With r²SCAN, we obtain for the (010) surface of AgCu2PS4 in Pmn21 (ending in 2 S over 2 Cu, from the bulk band edges) an ionization energy of 5.28 eV. Calculations on a (110)-oriented AgBiF<sub>4</sub> surface in I4<sub>1</sub>/amd (top layer 2 F, then AgBi, from the bulk band edges) with HSE yield an ionization energy of 6.87 eV. With r2SCAN+U, we obtain for a (100)-oriented Ni<sub>2</sub>SiO<sub>4</sub> surface in Pnma (top layer Ni, then 2 O, from the bulk band edges) an ionization energy of 5.72 eV. Calculations on a (101)-oriented CdZn<sub>2</sub>Te<sub>3</sub> surface in Cc (top layer Te, then CdZn<sub>2</sub>Te, from the bulk band edges) with r2SCAN+rVV10 yield an ionization energy of 5.40 eV. Calculations on a (101)-oriented AgFe(SO<sub>4</sub>)<sub>2</sub> surface in C2/m (top layer O, then O and 2 O, from the bulk band edges) with HSE yield an ionization energy of 8.38 eV. With r2SCAN+rVV10, we obtain for a (010)-oriented C<sub>8</sub>H<sub>40</sub>N<sub>4</sub>O<sub>16</sub>P<sub>4</sub> surface in P2<sub>1</sub>/c (top layer H, then H, CH (out of CH<sub>3</sub>), O (out of PO), H (out of H<sub>2</sub>N), O, HN (out of H<sub>2</sub>N), P (out of PO), 2 H (out of CH<sub>3</sub>), CHO and O, from the bulk band edges) an ionization energy of 6.53 eV. Calculations on the (001) surface of GeS2 in I-42d (ending in half a plane of Ge over 2 S, from the bulk band edges) with HSE yield an ionization energy of 7.25 eV. With HSE, we obtain for the (210) surface of InGa3Sb4 in P-43m (ending in half a plane of InGa over Sb, from the bulk band edges) an ionization energy of 4.69 eV. Calculations on a (100)-oriented Lu<sub>2</sub>CdS<sub>4</sub> thiospinel surface (top layer half a layer of Cd, then 2 S, from the bulk band edges) with HSE yield an ionization energy of 6.40 eV. With r²SCAN, we obtain for a (100)-oriented Sr<sub>2</sub>NbO<sub>3</sub>N surface in Cmcm (top layer O, then Sr, from the bulk band edges) an ionization energy of 2.98 eV. With HSE, we obtain for a (101)-oriented Tl<sub>5</sub>Te<sub>2</sub>Cl surface in I4/mcm (top layer half a layer of Tl, then Te, Tl, Cl, Tl, Te and 3 Tl, from the bulk band edges) an ionization energy of 3.79 eV. With r²SCAN, we obtain for a (010)-oriented Sr<sub>2</sub>VN<sub>3</sub> surface in C2/c (top layer 2 Sr, then 2 N, from the bulk band edges) an ionization energy of 2.41 eV. With HSE, we obtain for a (10-12)-oriented Ca<sub>2</sub>CuZn<sub>2</sub>P<sub>3</sub> surface in P6<sub>3</sub>/mmc (top layer half a layer of Ca, then Cu (out of CuP<sub>2</sub>), 2 P (out of CuP<sub>2</sub>), Zn, half a layer of Ca and Zn, from the bulk band edges) an ionization energy of 2.83 eV. With r²SCAN, we obtain for a (011)-oriented CsUO<sub>2</sub>(SeO<sub>3</sub>)Cl surface in P2<sub>1</sub>/c (top layer Cl, then O, from the bulk band edges) an ionization energy of 7.33 eV. With r²SCAN, we obtain for a (101)-oriented SrHf(AsO<sub>4</sub>)<sub>2</sub> surface in C2/m (top layer 2 O, then 2 O and As, from the bulk band edges) an ionization energy of 7.83 eV. Calculations on the (210) surface of Cd4BeS5 in I-4 (ending in S over Cd4BeS3, from the bulk band edges) with r²SCAN yield an ionization energy of 6.38 eV. Calculations on a (100)-oriented BaSr<sub>3</sub>Ti<sub>4</sub>O<sub>12</sub> surface in I4mm (top layer half a layer of Ti<sub>4</sub>O<sub>8</sub>, then BaSr<sub>3</sub>O<sub>4</sub>, from the bulk band edges) with HSE yield an ionization energy of 6.49 eV. Calculations on a (110)-oriented zinc-blende GaN surface in F-43m (top layer GaN, then GaN, from the bulk band edges) with r²SCAN yield an ionization energy of 6.08 eV. In experiments on GaN (P63mc), the ionisation energy is 7.5 eV (p-type; sum of electron affinity and band gap). With r²SCAN, we obtain for a (100)-oriented α-BaSn(PO<sub>4</sub>)<sub>2</sub> surface (top layer O, then O, from the bulk band edges) an ionization energy of 9.09 eV. Calculations on a (010)-oriented RbSbBrF<sub>3</sub> surface in P-1 (top layer F, then Rb, from the bulk band edges) with r²SCAN yield an ionization energy of 6.49 eV. With HSE, we obtain for the (11-20) surface of Ge8Te7Se in R3m (ending in Ge4Te3Se over Ge, from the bulk band edges) an ionization energy of 4.75 eV. With HSE, we obtain for a (10-10)-oriented CsV<sub>3</sub>O<sub>6</sub>(SeO<sub>3</sub>)<sub>2</sub> surface in P6<sub>3</sub> (top layer O, then half a layer of O, half a layer of O and CsVSe, from the bulk band edges) an ionization energy of 8.75 eV. With r2SCAN+U, we obtain for a (110)-oriented Sr<sub>3</sub>CoRuO<sub>6</sub> surface in C2/c (top layer Sr, then O, from the bulk band edges) an ionization energy of 2.73 eV. With HSE, we obtain for the (001) surface of Ba5Bi2O9(O2) in C2 (ending in half a plane of O over Ba, O and O, from the bulk band edges) an ionization energy of 3.98 eV.